compound; symmetry; case; theory; remark; result
HgPbF6; R-3; -; hybrid DFT (HSE06); doubtful: it relaxed to a cell whose proportions differ from the given one's by over 8%; volume 18.3 Å³/atom
CrRh; Pmma; -; DFT (r2SCAN); -; volume 12.7 Å³/atom
Al5N3PAs; R3m; at 10 GPa; mBEEF; -; density of electronic states g(E) within roughly 0.2 eV on either side of the Fermi level 0.116 states/eV per atom
Cr5Au3; P4/mmm; -; DFT-PBEsol; doubtful; magnetic moment per atom 0.48 Bohr magnetons per atom